Simulation summary

When an O atom (bonded to 1 In, 2 Ga and 1 Zn; 3.96 Å from the defect) at interstitial H (charge -1; as H on metal; nearest metals Ga at 1.9 Å, In at 1.9 Å, Ga at 3.2 Å, Ga at 3.2 Å and Ga at 3.4 Å) in amorphous InGaZnO4 is calculated with LAK on r²SCAN geometries (remark: such values missed their lab check; a learned potential made the glass; usually not the lowest form at this charge; includes a lasting rearrangement of the glass), the quadrupole coupling C_Q of ¹⁷O is -2.20 MHz.